Q: What does r2SCAN give for the SnPb₂SeTe₂(100) surface (space group Imm2, no. 44) (8.9 Å film)?
A: The surface energy is 0.2 J/m².

Q: What does PBE give for the CrB-type YGe(010) surface (10.8 Å film)?
A: The surface energy is 1.0 J/m².

Task: estimate the PET-MAD-S 1.6 (machine-learned potential) result for the ordered In₀.₅Ga₀.₅N(010) surface (space group Pmc2₁, no. 26) (5.8 Å film).
Answer: surface energy 1.5 J/m²

Q: What does WC give for the Na3As-type trirubidium arsenide(0001) surface (21.8 Å film) (remark: doubtful: it includes the strain energy of another functional's geometry)?
A: The surface energy is 0.3 J/m².

Task: estimate the PBEsol result for the (100) surface of Li2AgF6 (space group P42/mnm) (9.5 Å film).
Answer: surface energy 0.3 J/m²

Q: What does PET-MAD-S 1.6 (machine-learned potential) give for the CuPt-ordered In₀.₅Ga₀.₅P(112̄0) surface (8.1 Å film)?
A: The surface energy is 0.7 J/m².

Task: estimate the PBE result for the (010) surface of NbMo (space group Cmmm) (13.8 Å film).
Answer: surface energy 2.5 J/m²

Q: What does PBEsol give for the Zn₂C(001) surface (space group P4₂/mnm, no. 136) (6.6 Å film)?
A: The surface energy is 1.4 J/m².

Task: estimate the PET-OMat-S+D3(BJ) (machine-learned potential) result for the zinc-blende gallium monoarsenide(110) surface (22.4 Å film).
Answer: surface energy 0.8 J/m²
As measured, it has a surface energy of 0.86 J/m² (zinc-blende, (110) face).

Q: What does optB88-vdW give for the (100) surface of In5P4Sb (space group I-4m2) (4.3 Å film) (remark: doubtful: it includes the strain energy of another functional's geometry)?
A: The surface energy is 0.6 J/m².

Q: What does PBEsol give for the rock-salt titanium(III) nitride(001) surface (10.6 Å film) (remark: doubtful: it includes the strain energy of another functional's geometry)?
A: The surface energy is 1.5 J/m².

Task: estimate the r2SCAN result for the CuAl2-type FeZr₂(101) surface (10.4 Å film).
Answer: surface energy 1.9 J/m²

Q: What does r2SCAN+D3(BJ)-ATM give for the ZrMgLi₂O₄(100) surface (space group I4̄m2, no. 119) (4.2 Å film)?
A: The surface energy is 1.1 J/m².

Q: What does PBEsol give for the MoTiN₂O₂(001) surface (space group C2/m, no. 12) (6.3 Å film)?
A: The surface energy is 0.7 J/m².

Task: estimate the PBEsol result for the NiIrGeSi(110) surface (space group Pmm2, no. 25) (9.1 Å film).
Answer: surface energy 1.2 J/m²

Task: estimate the r2SCAN result for the (100) surface of YAgTe2 (space group P-421m) (13.8 Å film) (remark: doubtful: it includes the strain energy of another functional's geometry).
Answer: surface energy 0.4 J/m²

Q: What does PBE give for the FePCl(100) surface (space group Pmn2₁, no. 31) (5.0 Å film) (remark: doubtful)?
A: The surface energy is 0.9 J/m².

Task: estimate the LDA result for the FeMn(101) surface (space group P4/mmm, no. 123) (9.9 Å film) (remark: doubtful: it includes the strain energy of another functional's geometry).
Answer: surface energy 3.2 J/m²

Task: estimate the r2SCAN result for a (110) slab of roquesite (copper indium disulfide) (5.9 Å film) (remark: doubtful: it includes the strain energy of another functional's geometry).
Answer: surface energy 0.5 J/m²

Task: estimate the AM05 result for the Zn₂CdS₂Se(100) surface (space group Imm2, no. 44) (5.9 Å film) (remark: doubtful: it includes the strain energy of another functional's geometry).
Answer: surface energy 0.4 J/m²

Q: What does PBEsol give for the NiLaBN(001) surface (space group P4/nmm, no. 129) (7.4 Å film)?
A: The surface energy is 1.0 J/m².

Task: estimate the PBE result for the VYSi₂(010) surface (space group Pmc2₁, no. 26) (10.7 Å film).
Answer: surface energy 1.4 J/m²

Q: What does PBE give for the L10 FeNi(101) surface (12.1 Å film) (remark: doubtful: it includes the strain energy of another functional's geometry)?
A: The surface energy is 2.2 J/m².

Task: estimate the SevenNet-l3i5 (machine-learned potential) result for the (010) surface of WMoGeSi3 (space group Amm2) (9.1 Å film).
Answer: surface energy 1.5 J/m²

Task: estimate the PBEsol result for a (001) slab of carobbiite (potassium fluoride) (8.1 Å film).
Answer: surface energy 0.2 J/m²

Q: What does PBEsol give for the L10 ZnNi(110) surface (5.8 Å film) (remark: doubtful: it includes the strain energy of another functional's geometry)?
A: The surface energy is 1.9 J/m².

Task: estimate the SevenNet-l3i5 (machine-learned potential) result for the PtCo₂Ir(100) surface (space group I4̄m2, no. 119) (5.5 Å film).
Answer: surface energy 2.6 J/m²

Task: estimate the PW91 result for the (010) surface of SrCaZn4P4 (space group C2/m) (4.0 Å film) (remark: doubtful: it includes the strain energy of another functional's geometry).
Answer: surface energy 0.8 J/m²

Task: estimate the PET-OMAD-S (machine-learned potential) result for the Mo₂Ti(010) surface (space group Fmmm, no. 69) (4.6 Å film).
Answer: surface energy 2.5 J/m²

Task: estimate the PBE result for the C49 zirconium disilicide(001) surface (5.5 Å film) (remark: doubtful: it includes the strain energy of another functional's geometry).
Answer: surface energy 1.7 J/m²

Task: estimate the PBE result for the ordered AlAs₀.₇₅Sb₀.₂₅(112̄0) surface (space group R3m, no. 160) (8.3 Å film).
Answer: surface energy 0.6 J/m²

Task: estimate the PET-OMAD-S (machine-learned potential) result for the MoZrN₂(112̄0) surface (space group P6̄m2, no. 187) (6.0 Å film).
Answer: surface energy 1.8 J/m²